Crystal	Space group	Theory	Result
K3Hg2Sc3O8	P-1, triclinic	HSE06 hybrid DFT	calculated Eg (direct) 3.73 eV
Mn3Cr2S8	Imm2	r²SCAN+rVV10	ΔHf -0.94 eV per atom